RPBE predicts that interstitial silicon in LaSi2 (lanthanum disilicide) (space group #141) (remark: the same calculation in r2SCAN missed its lab check on diffusion in compounds; a lower path may exist) has a basal-plane migration barrier relative to the lowest metastable state on the path of -0.01 eV and an Em (∥ c) from the lowest metastable minimum on the path of 0.15 eV.